DFT results

Compound  Space group  System  Functional  Remark  Result
trisilylamine adsorbed on TiN(111), with a full layer of O in the places of the next N, and H on one O in three  -  non-dissociative adsorption, θ = 1.08 nm⁻²  r²SCAN+rVV10  not checked against measurements; an idealized termination  binding energy to the surface (negative if bound) -0.68 eV
reaction MoBr₄* + SiCl₃* → MoBr₃* + SiBrCl₃* on the Si-terminated tetragonal MoSi₂(112) surface  -  -  r²SCAN+rVV10//rev-vdW-DF2  the same calculation in rev-vdW-DF2 missed its lab check; close to its periodic image, so may depend on the cell's size; further bonds break past the saddle  E_TS − E_IS, with the reactants adsorbed separately as the initial state 1.78 eV
gaseous nPrCHO⁺  -  doublet, cation of: butanal  ωB97X-D3(BJ)  -  minimum Hirshfeld spin population on a single CH₂ group 0.05; highest Hirshfeld spin population on one CH₂ group 0.14; Hirshfeld spin density on the CH group 0.16; spin population (Hirshfeld) of the oxygen atom 0.62
neutral N atom interacting with a neutral Ru atom in vacuum  -  lowest state found, impact parameter b = 0, vs. E_cm  scalar-relativistic PBE0  not checked against measurements  minimum approach distance at an energy of 1 eV 1.243 Å; minimum approach distance at an energy of 3 eV 1.206 Å; minimum approach distance at an energy of 10 eV 1.118 Å; minimum approach distance at an energy of 30 eV 0.985 Å; minimum approach distance at an energy of 100 eV 0.803 Å; minimum approach distance at an energy of 300 eV 0.626 Å
Al₂O₃ in non-crystalline form  -  one Kr atom, at the saddle point of the hop through one cell's limiting aperture, a ring window of 5 Al and 5 O atoms, centered 1.22 Å from the closest atom of the undeformed glass, nearest contact Kr–O 2.44 Å  r²SCAN+rVV10  a learned potential made the glass; bonds of the glass change  highest harmonic frequency of the guest (host atoms fixed) 270 1/cm; 2nd highest harmonic vibrational wavenumber of the guest in the rigid glass 170 1/cm
Ni₂Si  Pnma  hydrogen trapped by the nickel vacancy, lowest in energy of the symmetry-distinct Ni sites, H coordination: 2 Ni + 1 Si  PBEsol on rescaled r²SCAN geometries  not checked against measurements; includes the vacancy's move to another kind of site  ZPE-uncorrected E_bind(H_i–vacancy) with attraction taken as positive 0.31 eV; zero-point-corrected vacancy binding energy E_bind of interstitial H (ZPE from r2SCAN, positive when binding is favorable) 0.28 eV
single interstitial Ga atom in a-Ta₂N  -  atom relaxed after insertion at the largest voids, unweighted mean over sites  r2SCAN  a learned potential made the glass  Bader charge of Ga at the transition state of the easiest hop -0.43 e; volume enclosed by the zero-flux surfaces around Ga at the lowest-barrier hop's saddle point 17.0 Å3; magnetic moment of Ga at the saddle point of the jump with the lowest migration barrier 0.0 μB; closest-atom distance from Ga at the transition state of the lowest-barrier diffusion hop 2.28 Å
α-quartz SiO2  P3221  S on O's site next to interstitial O, charge 0, C1 symmetry, local vibrational mode: the only one, mainly a stretch of Si-O, in a phonon gap  r2SCAN  -  fraction of the mode's kinetic energy localized on the defect's O atom 0.61; fraction of the mode's kinetic energy on a Si atom 1.63 Å from the defect's O atom 0.27; modal KE fraction (S neighbour, 1.69 Å from defect O) 0.03; inclination to the c axis of the motion of the oxygen atom in the defect 70 degrees
gas-phase reaction MnEt(CO)5 → MnEt(CO)4 + CO  -  -  a collision-limit estimate on ωB97M(2)//PBE0-D3(BJ)  not checked against measurements  log10 of the upper limit to the high-pressure-limit rate constant (s⁻¹) at 200 °C 7.1; log10 of the upper limit to the high-pressure-limit rate constant (s⁻¹) at 300 °C 8.9; log10 of the upper limit to the high-pressure-limit rate constant (s⁻¹) at 400 °C 10.2
cubic (zinc blende) Al₀.₆₇Sc₀.₃₃N with 8.33% cation substitution by Be and 8.33% anion substitution by O  -  zero pressure, one Al₂₈Sc₁₆Be₄N₄₄O₄ SQS  r²SCAN+rVV10  not checked against measurements  cell parameter a 4.507 Å
polar orthorhombic (Pca21) Hf₀.₅Zr₀.₅O₂  -  zero pressure, single Hf₁₆Zr₁₆O₆₄ SQS realization, uniform (no nucleation or domain walls) switching via Pbcm with through-plane O displacement past the cations  r²SCAN+rVV10  not checked against measurements  switching barrier E_b 148.2 meV per formula unit; P_s along c (ΔP/2) 67.3 μC cm⁻²
4H-SiC  P6₃mc  pair made of the nitrogen interstitial and phosphorus replacing silicon, polytype 4H, quasicubic (k) site of the Si sublattice, defect charge +1, total spin 1/2, local symmetry ≈ C1  HSE06  -  total spin population on the C atoms 0.81 electrons; total spin population on the N atoms 0.07 electrons; total spin population on the P atoms 0.01 electrons; total spin population on the Si atoms 0.10 electrons
PCl₃ adsorbed on bare TiSi₂(001), Strukturbericht type C54  -  non-dissociative adsorption, θ = 0.64 nm⁻²  r²SCAN+rVV10  the thin slab distorts; the surface is metastable, as it has a lower form; at best metastable, as a reacted form is lower in r2SCAN+rVV10  shortest bond from adsorbate P to surface Ti 2.45 Å; largest Δd(P-Cl) on adsorption 0.036 Å
Si-Si cleavage reaction between F⁻(aq) and the SiH(SiH₃)(OH)-SiH₃ cluster model of silicon  -  3 extra explicit H2O, [etchant] = 1 M, associative pathway  PBE0-D3(BJ)/SMD//B3LYP-D4  this method missed its lab check; rough, as its top isn't a saddle  free energy of activation ΔG_act (25 °C, max. rise from reactants or any prior minimum) 62.7 kJ/mol; log10 of the Eyring rate constant per bond (s⁻¹) at 25 °C and 1 M etchant 1.8
clean Ru(0001) surface  -  reaction Hf(OtBu)4 → Hf(OtBu)3* + OtBu* (Hf(OtBu)4 = tetrakis(tert-butoxo)hafnium) at a full inhibitor layer of butanal (bound by butanal → C4H7O* + ½ H2; 3.8 per nm²), less one molecule per cell,, in-plane cell area 1.57 nm², pressure of the gas 10 Pa  transition-state theory on optB88-vdW//r²SCAN+rVV10  not checked against measurements; an unconfirmed saddle; the inhibitors move aside, over an unknown barrier; with estimated vibrations  log10 of the rate constant from the adsorbed state in s⁻¹ at 250 °C -11.4
gaseous Zn(NCO)2⁺  -  doublet, cation of: bis(isocyanato)zinc  ωB97X-D3(BJ)  -  Hirshfeld charge of the zinc atom 0.86 e; least positive Hirshfeld charge on one isocyanato ligand -0.19 e; most positive Hirshfeld charge on one isocyanato ligand 0.33 e; spin population (Hirshfeld) of the zinc atom 0.02; lowest Hirshfeld spin population on one isocyanato ligand 0.09; highest Hirshfeld spin population on one isocyanato ligand 0.89
OH-terminated monoclinic HfO₂(001) (7.6 bridging OH nm⁻²)  -  band of the umbrella of CH3 bonded to Si (3 modes per cell) at the reacting site after the step O-H* + SiMe3(NMe2) → O-SiMe3* + HNMe2, 1.1 nm² supercell  r²SCAN+rVV10  such values missed their lab check in r2SCAN+rVV10; the product may have lower forms  intensity-weighted average harmonic wavenumber 1254 1/cm; harmonic frequency with H replaced by D 1001 1/cm
interstitial H near the Si(001)/Si₃N₄ interface  -  within amorphous Si₃N₄, 1.5 Å off interface 1, attached to 1 N in charge state q = +1, to 1 Si in charge state q = -1  r2SCAN  one site in one model; the same calculation in HSE06 missed its lab check  (+1/-1) charge transition level above the Si VBM 0.70 eV
amorphous indium gallium zinc oxide with an atomic ratio of In:Ga:Zn = 3:1:2  -  O atom (bonded to 3 In and 1 Zn at 1.97 to 2.31 Å), defect-free, melt-quenched sample 1  r²SCAN with semicore states  such values missed their lab check; a learned potential made the glass  electric quadrupole coupling constant C_Q of the O-17 nucleus 3.21 MHz
antipolar orthorhombic (Pbca) Hf0.5Zr0.5O2 with Lu on 12.5% of the cation sites and compensating vacancies on 3.12% of the O sites  -  stress-free, one quasi-random Hf14Zr14Lu4O62 cell  HSE06 on r²SCAN+rVV10 geometries  not checked against measurements  highest occupied state relative to that of the ferroelectric Pca2_1 phase (anion alignment) -0.07 eV; CBM position referenced to the CBM of the polar Pca21 phase, using anion alignment -0.07 eV
Mo(110), with half a layer of O in threefold hollows (2×1)  -  C atom (in C2H5O; bonded to 2 H, O and C) of reacted SiMe3(OEt) (split into C3H9Si (on O) and C2H5O (on Mo)), coverage 0.89 per nm²  PBEsol ΔSCF on r²SCAN+rVV10 geometries  its lab check passed, but had no case like this; other products may be lower  C 1s core-level binding energy relative to E_F (calibrated against one experimental peak) 286.17 eV
an O vacancy holding one H in amorphous In-Zn oxide (In:Zn = 1:5)  -  mean over sites  DD-PBE0  a learned potential made the glass; not checked against measurements; leaves out levels buried in the valence band, so may be too shallow; some of its traps are shallow in r2SCAN, and may ionise in a larger cell  occupied defect-state KS energy minus CBM energy, charge -1 -1.10 eV
cleavage reaction N₂H₄(a) → 2 NH₂(a) on the NH-covered Ir(111) facet (7.8 NH per square nanometre)  -  1.03 nm² surface supercell  optB88-vdW//rev-vdW-DF2  the same calculation in rev-vdW-DF2 missed its lab check on clean surfaces' barriers; the barrier may be too high, as the path starts above the reactants' lowest state; the layer rearranges into a higher form than its reference, and a lower one may exist  E_TS − E(separately adsorbed products) 1.39 eV; change in transition-state energy from the clean surface, with both energies relative to the gas 1.29 eV
unsupported (010) nanosheet comprising 6 cationic layers of orthorhombic Pca21-Hf₀.₅Zr₀.₅O₂  -  clean 1×2 slab, polar axis along c, alternating Hf/Zr layers  one-shot HSE06 on r²SCAN+rVV10 orbitals and geometries  this method missed its lab check; it may have no barrier to the lower form; only metastable; the k-mesh can miss a band edge  bulk-referenced ionization potential (average of the two surfaces) 8.48 eV